[rVV10] 3R-WS2 in R3m, +4.5% shear strain between [11-20] and [0001]: E(ε) − E(0) = 1.687 meV per atom, τ_shear = 0.638 GPa
[r2SCAN meta-GGA] NbMo2Pt in Ama2: cell volume per atom = 16.1 A^3/atom